DFT results

| Crystal | Space group | Case | Method | Remark | ΔH_f (E_F = E_VBM + E_g/2) [eV] | Equilibrium charge state for a mid-gap Fermi level [e] |
|---|---|---|---|---|---|---|
| CuAu-ordered GaAlAs2 | P-4m2 | interstitial Co, an ordered alloy, with the pure elements as reservoirs | rev-vdW-DF2 with HSE06 band edges | a lower state may be missing; not checked against measurements | 2.12 | 1 |